Simulation summary

Rh(111) clean surface, reaction RuO4 → RuO3* + O* (dissociative adsorption), 0.99 nm² slab cell
functional: r2SCAN+rVV10
remark: r2SCAN+rVV10's magnetism here may be an artefact
Ru-O distance at the transition state (a bond that the reaction breaks): 2.11 Å
lower bound on the transition state's imaginary frequency: 158 cm-1